Simulation summary

formula, symmetry, system, theory, remark, result, measured
iron, Fm-3m, -, LDA, doubtful, average DOS within approximately ±0.2 eV of the Fermi level 1.560 states/eV per atom; Fermi velocity averaged over the Fermi surface 3.870 10⁵ m/s; shear modulus (VRH average) 206.9 GPa; VRH-averaged elastic modulus E 517.8 GPa; stiffness matrix element C11 514.6 GPa; stiffness matrix element C12 263.4 GPa, "Fe (Im-3m): Young's modulus = 206 GPa (293 K); Fe (alpha, bcc, Im-3m): shear modulus = 80.26 GPa"
PbSi3C2Ge2, Cm, -, PBEsol, -, average DOS within approximately ±0.2 eV of the Fermi level 0.255 states/eV per atom, -
silver, Fm-3m, -, PBEsol, -, average DOS within approximately ±0.2 eV of the Fermi level 0.262 states/eV per atom; Fermi velocity averaged over the Fermi surface 14.22 10⁵ m/s; shear modulus (VRH average) 35.23 GPa; VRH-averaged elastic modulus E 96.19 GPa; stiffness matrix element C11 143.8 GPa; stiffness matrix element C12 106.4 GPa, "shear modulus = 30.3 GPa (fcc), Young's modulus = 79 GPa (polycrystal, 291 K, worked, static or longitudinal vibrations), C11 = 124 GPa (single crystal, 300 K), C12 = 93 GPa (cubic, single crystal, 298 K, adiabatic)"
FeCoNi, Imm2, under uniaxial strain of -0.5% in the [010] direction, PBEsol, -, "average DOS within approximately ±0.2 eV of the Fermi level 1.129 states/eV per atom; Fermi velocity averaged over the Fermi surface 2.459 10⁵ m/s; spin polarization near the Fermi level -67.32 %; largest local spin magnetic moment μ_spin 2.514 Bohr magnetons; strain-induced change in total energy 0.126 meV atom⁻¹; σ (uniaxial, tension positive) -0.781 GPa", -
niobium arsenide, P-6m2, -, rSCAN, -, average DOS within approximately ±0.2 eV of the Fermi level 0.189 states/eV per atom, -
MoReSe4, P-6m2, -, rVV10, -, average DOS within approximately ±0.2 eV of the Fermi level 0.672 states/eV per atom, -
NaCl-type lanthanum monoselenide, -, -, LDA, -, average DOS within approximately ±0.2 eV of the Fermi level 0.501 states/eV per atom; Fermi velocity averaged over the Fermi surface 8.413 10⁵ m/s; shear modulus (VRH average) 33.31 GPa; VRH-averaged elastic modulus E 88.19 GPa; stiffness matrix element C11 208.8 GPa; stiffness matrix element C12 20.82 GPa, -
B27 titanium monosilicide, -, -, LDA (VWN), -, average DOS within approximately ±0.2 eV of the Fermi level 0.320 states/eV per atom, -
BaSrNb2O6, P4/mmm, at 20 gigapascals, MS2, -, average DOS within approximately ±0.2 eV of the Fermi level 0.229 states/eV per atom, -
Cd2BiBr, R-3m, at 2 gigapascals, LDA+SOC, -, average DOS within approximately ±0.2 eV of the Fermi level 0.413 states/eV per atom; Fermi velocity averaged over the Fermi surface 5.006 10⁵ m/s, -
GdCuSb, P63/mmc, -, PBE, doubtful, average DOS within approximately ±0.2 eV of the Fermi level 1.067 states/eV per atom; spin polarization near the Fermi level -57.67 %, -
HfCrN2, P-6m2, -, PBE, doubtful, average DOS within approximately ±0.2 eV of the Fermi level 0.469 states/eV per atom, -
Ni3Pt, P-6m2, in the unit cell of Ni3Fe, PBE, -, average DOS within approximately ±0.2 eV of the Fermi level 1.861 states/eV per atom; Fermi velocity averaged over the Fermi surface 2.201 10⁵ m/s; spin polarization near the Fermi level -78.77 %; largest local spin magnetic moment μ_spin 0.659 Bohr magnetons; unscreened plasma energy averaged over polarisation directions 6.545 eV; Drude plasma frequency for light polarized in the basal plane 6.895 eV, -
TiSeTe, -, sheet, r2SCAN+D3(BJ)-ATM, -, average DOS within approximately ±0.2 eV of the Fermi level 0.331 states/eV per atom, -
ZrTa2WC4, Cmmm, under biaxial strain of +2% in the (010) plane, r²SCAN, -, average DOS within approximately ±0.2 eV of the Fermi level 0.301 states/eV per atom, -
BiNb2Ge2Sb, P4mm, -, PBEsol, -, average DOS within approximately ±0.2 eV of the Fermi level 0.284 states/eV per atom, -
zinc nitride fluoride, P-4m2, at 5 gigapascals, SCAN, -, average DOS within approximately ±0.2 eV of the Fermi level 0.084 states/eV per atom, -
TiReTe4, P-6m2, at 4 gigapascals, r²SCAN, -, average DOS within approximately ±0.2 eV of the Fermi level 0.704 states/eV per atom, -
WNbIrPt, Pmm2, on the lattice of WMoIrPt, rSCAN, -, average DOS within approximately ±0.2 eV of the Fermi level 0.641 states/eV per atom; Fermi velocity averaged over the Fermi surface 4.693 10⁵ m/s, -
IrPt, Pm-3m, on the lattice of CoPt, PBEsol, -, average DOS within approximately ±0.2 eV of the Fermi level 1.276 states/eV per atom, -
Fe3CoMn3, Cm, under biaxial strain of +0.5% in the (100) plane, r²SCAN, doubtful, average DOS within approximately ±0.2 eV of the Fermi level 1.476 states/eV per atom; strain-induced change in total energy 0.699 meV atom⁻¹; mean in-plane stress σ_∥ (positive = tensile) 2.176 GPa, -
HfTiN, Cmmm, -, PBE, -, average DOS within approximately ±0.2 eV of the Fermi level 0.465 states/eV per atom, -
FeCo2NiB2, Fmm2, under biaxial strain of -2% in the (100) plane, PBEsol, -, average DOS within approximately ±0.2 eV of the Fermi level 0.970 states/eV per atom; spin polarization near the Fermi level -48.51 %; largest local spin magnetic moment μ_spin 1.757 Bohr magnetons; strain-induced change in total energy 9.765 meV atom⁻¹; mean in-plane stress σ_∥ (positive = tensile) -9.306 GPa, -
Hf2SeTe3, Pm, -, PW91, doubtful, average DOS within approximately ±0.2 eV of the Fermi level 0.146 states/eV per atom, -